ordered Ga₀.₂₅Al₀.₇₅P (space group No. 215), Rh_Al center, ordered phase of the alloy by r²SCAN -> Bader charge on Rh for defect charge state q = +2 0.03 e, Bader charge on Rh for defect charge state q = +1 0.04 e, Bader charge on Rh for defect charge state q = -1 0.06 e